Computed values

With r²SCAN-D4//ωB97X-D3(BJ), we obtain for the gas-phase reaction Ru(EtCp)(dmpd) + Si(OH)(NH2)3 → Ru(OSi(NH2)3)(dmpd) + EtCpH (second reactant: a molecular model of a silanol on nitride; surface modeled: silicon nitride; EtCpH: 1-ethylcyclopentadiene, dmpd: 2,4-dimethylpentadienyl) (remark: not checked against measurements; the new group bends back onto the metal, which a surface may not allow) an enthalpy change of the reaction at 298 K of 143.7 kJ/mol.
With scalar-relativistic r²SCAN, we obtain for a single gas-phase pair of neutral Ca and Bi atoms (minimum-energy electronic state among those found) an E(next) − E(lowest) for the electron configurations found at R = 0.35 Å of 0.79 eV, an E(next) − E(lowest) for the electron configurations found at R = 0.4 Å of 0.71 eV, an E(next) − E(lowest) for the electron configurations found at R = 0.45 Å of 0.19 eV, an E(next) − E(lowest) for the electron configurations found at R = 0.5 Å of 0.08 eV, an E(next) − E(lowest) for the electron configurations found at R = 0.6 Å of 0.63 eV and an E(next) − E(lowest) for the electron configurations found at R = 0.7 Å of 0.34 eV.
Calculations on splitting of chemisorbed Ir(CH2CHCH) into a iridium adatom and adsorbed CH2CHCH on Ir(211) with RPBE//rev-vdW-DF2 yield an activation energy from the adsorbed reactant of 0.78 eV.
With r²SCAN+rVV10//rev-vdW-DF2, we obtain for the elementary step Ti(CH3C(CH2)CH3)Cl3* → TiCl3* + CH3C(CH2)CH3* over γ-TiAl(110) with Al termination (remark: this method puts whole depositions too far uphill; the energy of spin polarization is rev-vdW-DF2's; the slab's lower magnetic state isn't used) a ΔE_rxn (species adsorbed separately) of 0.05 eV.
Calculations on pseudomorphic Au on V(100) with r²SCAN+rVV10 (remark: this method missed its lab check on wetting; the slab's magnetism may be an artefact) yield an incremental formation energy per atom of layer 1 vs. unstrained bulk metal (negative values indicate wetting) of -0.95 eV, a ΔE per atom for adding monolayer 2 from unstrained bulk metal of -0.08 eV, a ΔE per atom for adding monolayer 3 from unstrained bulk metal of 0.07 eV, a Δγ for the first monolayer, bulk-metal reference of -1.72 J m-2, a binding energy per atom of the first monolayer relative to free atoms (positive = bound) of 4.77 eV and an energy cost per atom of placing the first monolayer in the second layer, with the substrate's top layer above it of 0.79 eV.
Calculations on gaseous SnH3(CF3) (name: trihydrido(trifluoromethyl)tin) with ωB97M-V//ωB97X-D3(BJ) yield a root-mean-square orbital radius r_rms of the electron removed by vertical ionization of 1.8 Å.
With r²SCAN+rVV10, we obtain for a freestanding (001)-oriented film of TiO2 in the α-PbO2 structure (Pbcn, 2 cation layers thick) (clean slab, indexed to a 4.5 × 5.5 × 4.9 Å bulk cell) (remark: this method missed its lab check; the film left that phase as it relaxed, and what it became depends on the search) an interlayer relaxation between cation layers 1 and 2 relative to the bulk (numbered from the surface, averaged over both faces) of -7.5 %.
With HSE06-D3(BJ)//r²SCAN+rVV10, we obtain for the reaction Ru(EtCp)2 → C14H17Ru* + H* (by C-H scission; Ru(EtCp)2 = bis(ethylcyclopentadienyl)ruthenium) at a full inhibitor layer of acetic acid (bound by AcOH + OH* → C2H3O2* + H2O; 5.7 per nm²) on OH-covered wurtzite CoO(0001) (5.7 bridging OH/nm²) as a model for the native oxide on Co (A = 1.40 nm² per cell) (remark: not checked against measurements) an energy of the adsorbed products relative to the separated reactants of 2.12 eV.
Calculations on Al(CH3)3Cl* + Rh(PF3)2* → Rh(CH3)(PF3)2* + Al(CH3)2Cl* on Rh(211) with optB88-vdW//rev-vdW-DF2 (remark: this method puts whole depositions too far uphill; a pose with a barely broken bond is lower) yield a ΔE_rxn (species adsorbed separately) of -0.77 eV.
With ωB97M-V//r²SCAN+rVV10, we obtain for the reaction O-H* + MoO2Cl2 → O-MoO2Cl* + HCl at a full inhibitor layer of acetic acid (bound by AcOH + OH* → C2H3O2* + H2O; 0.7 per nm²) on methylated a-SiO2 (SiOCH model) with 2.8 Si-CH3 and 1.4 OH per nm² (A = 1.45 nm² per cell) (remark: not checked against measurements; one patch of a glass that a learned potential made; the slab may have a lower form) a transition-state level, with the zero of energy at the separated reactants of 0.72 eV, a barrier height measured from the adsorbed state of 1.32 eV, an energy of the adsorbed products relative to the separated reactants of 0.05 eV and a ΔE, separated reactants → separated products of 0.29 eV.
Calculations on an O atom (in H3OSi; bonded to H and Si; accepting an H bond from O, donating an H bond to O) of the adsorbed product of the step O-SiH3* + H2O → O-SiH2(OH)* + H2 (earlier: SiH3(NiPr2) binds at O-H and loses NiPr2 as HNiPr2) on amorphous InGaZnO4 with 6.9 OH groups/nm² (adsorbed at an areal density of 0.86/nm²) with r²SCAN on r²SCAN+rVV10 geometries (remark: one small patch, and a learned potential made the glass; the surface is metastable, as it has a lower form; the product may have lower forms) yield an O Bader charge (ground state) of -1.51 e, a Bader charge on O in the core-hole state, including the charge of the hole of -0.86 e and an increase in the adsorbate's Bader electron population with the core hole (an overestimate of the charge transfer) of 0.19.
Calculations on the reaction of HF with GeHF2–SiH3 (model compound for SiGe) that cleaves the Ge–Si linkage in aqueous solution (3 additional explicit H₂O, etchant at 1 mol L⁻¹, alternative pathway (associative) rather than the lowest found) with LC-ωPBE-D3(BJ)/SMD//B3LYP-D4 (remark: this method missed its lab check; ωB97M-V's barriers for Ge and SiGe are far above those from measured etch rates) yield a Gibbs free energy of activation ΔG‡ at 25 °C for the greatest climb from the reactants or any previously reached minimum of 190.8 kJ/mol.
Calculations on an N vacancy near the Si3N4/polar-GaN interfaces (1.2 Å into the amorphous Si3N4 from interface 1, the Ga face, (0001), of GaN against Si3N4, total charge +2, reaction: H in the N vacancy → the vacancy + H on a nearby anion) with r²SCAN + transition-state theory with a kT/h prefactor (remark: one path at one site in one model; a higher saddle may be missing; more than one step, with one saddle converged; the products have a lower arrangement; not checked against measurements) yield a log10(k_reverse [s⁻¹]) at 125 °C, incl. ZPE of -17.0 and a log10(k_reverse [s⁻¹]) at 400 °C, incl. ZPE of -4.5.
With PBEsol + Boltzmann transport with a constant mean free path, we obtain for Zr4NiP [P4/mcc] (r2SCAN-relaxed structure) (remark: not checked against measurements) a Δρ⊥/ρ0 (orbital, averaged over three axes, Bλ = 100 T·nm) of 5.2 %, a Δρ⊥/ρ0 (orbital, averaged over three axes, Bλ = 1000 T·nm) of 110 %, a longitudinal orbital MR (three-axis average, field × mean free path = 100 T nm) of 2.0 % and a longitudinal orbital MR (three-axis average, field × mean free path = 1000 T nm) of 24 %.
With rev-vdW-DF2, we obtain for N2 on the (111) surface of nickel (remark: this method missed its lab check on binding energies) an adsorption free energy in the harmonic approximation at 200 °C and 10 Pa of 0.55 eV, an adsorption free energy in the harmonic approximation at 300 °C and 10 Pa of 0.77 eV and an adsorption free energy in the harmonic approximation at 400 °C and 10 Pa of 0.98 eV.
Calculations on the reaction Hf(OtBu)4 → Hf(OtBu)3* + OtBu* (Hf(OtBu)4 = tetrakis(tert-butoxo)hafnium) on bare (0001) face of ruthenium (1.57 nm² periodic slab, gas held at 10 Pa) with transition-state theory on optB88-vdW//r²SCAN+rVV10 (remark: r2SCAN+rVV10 missed its lab check on sticking probabilities; a lower path may exist; crowded by its periodic images; the saddle may be that of another motion) yield a log k (base 10, k in s⁻¹) for the surface reaction from the adsorbed state at 250 °C of 9.3.
With r2SCAN, we obtain for the Σ33 (441)[1-10] symmetric tilt grain boundary in rock-salt MgO a closest Mg-Mg contact distance of 2.55 Å, a minimum Mg-O distance of 1.95 Å and a closest O-O contact distance of 2.60 Å.
Calculations on polar orthorhombic (Pca21) Hf0.5Zr0.5O2 with Sc on 6.25% of the cation sites and compensating vacancies on 1.56% of the O sites (0% biaxially strained (001) film, disorder represented by a single Hf15Zr15Sc2O63 SQS, concerted polarization flip, polar and spacer layers exchanging roles) with PBEsol (remark: not checked against measurements) yield a ΔE between final and initial polarization states, E_final − E_initial, with dopants kept on their original sites of 13.2 meV per formula unit and a spontaneous polarization Ps (half the switched charge along c) of 50.4 μC/cm2.
Calculations on germanium-doped R3m InGaZnO4 with a dopant concentration of 3.1×10²¹ cm⁻³ (25% of the gallium sites) (Ga/Zn layer-ordered crystal, periodic neutral dopants, pristine r2SCAN cell, no SOC) with TASK on r²SCAN geometries (remark: the same calculation in HSE06 missed its lab check) yield a m_opt,∥c (undoped host, RBA, matched electron concentration) of 1.07 m_e and a rigid-band optical mass m*_opt perpendicular to c of the undoped crystal at matched electron density of 0.549 m_e.
Calculations on SiCl3N(C(CH3)(NCH3))(CH3) adsorbed on Si-terminated IrSi(011) (axes b < a < c) with rev-vdW-DF2 (remark: a lower, chelated state may have been missed) yield a smallest bond length between N of the adsorbate and Si of the surface of 1.93 Å, a largest C-N bond length inside the adsorbate of 1.49 Å, a d(C–C) in the adsorbate of 1.50 Å, a N–Si bond length in the adsorbate of 1.76 Å and a largest Si-Cl bond length inside the adsorbate of 2.05 Å.
Calculations on the gas-phase dissociation Hf(MeCp)2Me(OMe) → Hf(MeCp)2Me + OCH3 with B2GP-PLYP-D3(BJ)//ωB97X-D3(BJ) (remark: not checked against measurements) yield a bond dissociation energy D_0 of 4.74 eV.
Calculations on the gas-phase dissociation Ir(CO)(PMe3)⁺ → Ir(PMe3)⁺ + CO with ωB97M-V//ωB97X-D3(BJ) (remark: not checked against measurements; includes a large, rough spin-orbit shift) yield a ΔE of dissociation at 0 K of 1.97 eV.
Calculations on tetragonal (P42/nmc) Hf0.5Zr0.5O2 with Gd on 6.25% of the cation sites and Ta on 6.25% of the cation sites (stress-free, one quasi-random Hf14Zr14Gd2Ta2O64 cell) with HSE06 (remark: not checked against measurements; the tetragonal cell is distorted, and is tetragonal only on average; 4f levels left out) yield a theoretical E_gap (counting any defect levels) of 5.7 eV.
With ωB97M-V//ωB97X-D3(BJ), we obtain for gaseous P(CF3)3 (name: tris(trifluoromethyl)phosphine) a vertical ionization energy of 11.56 eV.
With r²SCAN-D4/SMD//B3LYP-D4, we obtain for the aqueous oxidation of the Ge-Ge bond of GeH2(GeH3)-GeH3 (a cluster model of germanium) by H2O2 with F⁻ (3 additional explicit water molecules, 1 M preassociated etchant, single-step oxidation) (remark: this method missed its lab check; the change with temperature is unreliable; ωB97M-V's barriers for Ge and SiGe are far above those from measured etch rates) a log10 of the Eyring rate constant per bond (s⁻¹) at 80 °C and 1 M preassociated etchant of -4.5.
Calculations on the polar orthorhombic ZrO2 (Pca2_1) (110) surface (polar axis c, with water at a chemical potential of -1.0 eV from a free molecule's energy at 0 K, lowest termination found) with r²SCAN+rVV10 (remark: this method missed its lab check) yield a surface energy of 0.97 J/m².
Calculations on the aqueous-phase breaking of the Si-Br bond of SiH3-Br by the F⁻ ion (3 additional explicit water molecules, 1 M etchant, associative mechanism) with LC-ωPBE-D3(BJ)/SMD//B3LYP-D4 (remark: this method missed its lab check; the change with temperature is unreliable; rough, as its top isn't a saddle) yield a log10 of the per-bond transition state theory rate in s⁻¹ at 80 °C in 1 M etchant of 7.2.
Calculations on the aqueous cleavage of the Si-Si bond of SiH(OSiH3)2-SiH3 (a cluster model of silicon's native oxide) by HF (3 additional explicit water molecules, 1 M etchant, associative mechanism) with ωB97M-V/SMD//B3LYP-D4 (remark: this method missed its lab check; the change with temperature is unreliable) yield a Gibbs free energy of activation ΔG‡ at 80 °C for the greatest climb from the reactants or any previously reached minimum of 99.9 kJ/mol and a log10 of the per-bond transition state theory rate in s⁻¹ at 80 °C in 1 M etchant of -1.9.
Calculations on a single Ru adatom on V(110) with RPBE (remark: the same calculation in r2SCAN+rVV10 missed its lab check on barriers; the slab's magnetism may be an artefact) yield an activation energy for adatom hopping along the easiest direction of 0.362 eV.
With B3LYP-D4/C-PCM, we obtain for the second TS in the aqueous In-Sb bond-breaking reaction between HBr and the In(OH)2(H2O)-SbH2 cluster model of InSb (3 further explicit waters, etchant at 1 mol/L, its parts already together, direct path with no adduct; at this point: In-Br forms and In-Sb breaks) an In–Sb distance to the leaving group of 2.887 Å, a magnitude of the imaginary vibrational frequency of 47 1/cm, an interatomic distance r(In-Br) for the developing bond of 3.577 Å and an entering group–reaction centre–leaving group angle of 160 degrees.
Calculations on the gas-phase dissociation AcOnBu⁺ (rearranged) → nBu⁺ (rearranged) + OAc (parent molecule: butyl acetate) with ωB97M-V//ωB97X-D3(BJ) (remark: not checked against measurements) yield a ΔE of dissociation at 0 K of 1.91 eV.
Calculations on the gas-phase reaction ScCp3 → ScCp2 + Cp with a collision-limit estimate on ωB97M(2)//PBE0-D3(BJ) with Lindemann falloff (remark: not checked against measurements) yield an upper bound on the rate constant as log10(k/s⁻¹), 300 °C, 100 Pa N2 of -7.1.